Computed values

## Ta₂WMo₂ (No. 12)
PBEsol results
cell volume per atom: 16.2 A^3/atom

## LaScCr₂O₆ (No. 146), at 5 GPa
PBE results
cell volume per atom: 11.1 A^3/atom